Computed values

Compound  Symmetry  Case  Theory  Remark  Work function [eV]
Ta5Fe(110) surface  P4/mmm  slab thickness = 4.5 Å  r²SCAN  doubtful  4.52
In2Te  -  slab cut parallel to the (100) plane, ~9 Å thick  SOGGA  doubtful  4.05
Y2IrSi2  -  slab cut parallel to the (100) plane, slab thickness of about 13 Å, indexed in the ordered cell, Y atoms nearest the surface replaced with La  HISS+SOC  -  2.91
LaZnAsN  R3m  (11-20) surface, 5.9 Å film  AM05  -  3.63
TaMn  -  slab cut parallel to the (110) plane, ~13 Å thick  HSE06  -  4.79
Hf2ZrVN4(11-20) surface  R3m  slab thickness = 6.3 Å  r²SCAN  -  3.30
Sr2Ag2Ge(010) surface  C2/c  slab thickness = 8.9 Å  r²SCAN  -  2.88
V2Mo(110) surface  I4/mmm  slab thickness = 8.5 Å  r2SCAN+SOC  -  4.75